Calculated properties

1. AlIrNbLi (F4̄3m), (110) face, 8.6 Å film: r2SCAN+SOC surface energy σ 2.32 J m⁻²
2. Ir₄FeRu₄ (I4/mmm), (101) face, 6.8 Å film: DFT (r2SCAN) (remark: doubtful) surface energy σ 3.13 J m⁻²
3. SnPbSSe (Cm), (010) face, 6.3 Å film: PET-OMat-S (machine-learned potential) surface energy σ 0.38 J m⁻²
4. L21 InAu₂Gd, (110) face, 4.9 Å film: PBEsol+SOC surface energy σ 1.03 J m⁻²